r2SCAN gives monoclinic MoTa18Ge11 [C2] a magnetization M of 0.0 μB/atom.
r2SCAN+rVV10 gives Ta5W11 [Pm] a volume of 16 Å³/atom.